DFT results

1. bare Mo(110) surface, surface Mo atom (bonded to H and 10 Mo, and to Si of the adsorbate; level with the adsorbate-free surface's top heavy atom; one of 2 alike) beside intact adsorbed SiH2(NEt2)2, coverage 0.65 per nm²: r2SCAN ΔSCF on r2SCAN+rVV10 geometries (remark: its lab check passed, but had no case like this; at best metastable, as a reacted form is lower) core-level Mo 3d5/2 binding energy (from the Fermi level, calibrated to one measured line) 227.55 eV, core-level Mo 3d5/2 binding-energy shift (relative to the substrate's own line) -0.35 eV, initial-state part of the Mo 3d5/2 shift (relative to the substrate's own line) -0.31 eV, final-state (screening) part of the Mo 3d5/2 shift (relative to the substrate's own line) -0.04 eV